Computed values

Crystal  System  Method  Remark  Result
amorphous ternary oxide containing indium and gallium in a mole ratio of 1 to 2  O atom (bonded to 1 In and 2 Ga; 3.32 Å from the defect) at an O vacancy (charge +2; the missing O was bonded to 3 Ga; nearest metals Ga at 2.2 Å, Ga at 2.6 Å, Ga at 2.6 Å, Ga at 3.1 Å and Ga at 3.2 Å)  r²SCAN  not checked against measurements; a learned potential made the glass; includes a lasting rearrangement of the glass; without the cell's charged background, about 0.2 eV higher per unit of positive charge; with the core hole its sign may differ  initial-state O 1s core-level binding energy shift relative to the O average in the defect-free film -0.02 eV; initial-state chemical shift of the O 1s XPS binding energy from the same atom's defect-free value -0.17 eV
H-capped diamond(111), each top C atom bonded to exactly one H  ordered monolayer of the alkene C12H7F17 (C-H* + R-CH=CH2 → C-CH2CH2R*, R = 1H,1H,2H,2H-perfluorodecyl), 2.61 molecules per square nanometre, with 1 in the computational cell  r2SCAN+rVV10 on rev-vdW-DF2 geometries  this kind of calculation missed its lab check; such changes were mostly too negative  work function shift ΔΦ on coating (vacuum-level step, excluding band bending) 0.33 eV
the reaction N2H4* → 2 NH2* on Ru(0001) precovered with 11.8 F per nm²  1.02 nm² cell  optB88-vdW//rev-vdW-DF2  the same calculation in rev-vdW-DF2 missed its lab check on clean surfaces' barriers; any barrier to entering the layer is left out  energy of the activated complex relative to the reactant in the gas phase -1.47 eV
inward migration of nitrogen at the Si/Ti-terminated (210) surface of TiSi  axes b < c < a, the most weakly bound atom of an adsorbed layer of 10.3 N atoms/nm² (10 per cell), with the others left on the surface, from its most stable site up to 2.15 Å deep to that 2.15 to 4.3 Å deep  rev-vdW-DF2  not checked against measurements; the layer reconstructs the surface, and other reconstructions may be lower  energy barrier for the entire pathway, neglecting zero-point vibrational energy 1.81 eV; zero-point energy correction to the barrier -0.02 eV; attempt frequency at 300 °C 7.1e+12 s⁻¹